First-principles data

Within r2SCAN, an extra La atom in densified amorphous SiO2 (charge +1, mean over cells) (remark: not checked against measurements; the glass is a bond-switching model) is found to have an overall barrier to travel 10 Å from the most stable position of 3.20 eV.